BaRuN3 (C2/m, monoclinic)
functional: vdW-DF-cx
E_form: -0.5 eV/atom